{"formula": "V3TiN4", "sg": "Pm-3m", "xc": "RPA@PBEsol", "remark": "doubtful: it includes the strain energy of another functional's geometry", "energy of mixing from TiN and VN in the Fm-3m structure [meV/atom]": 3.929}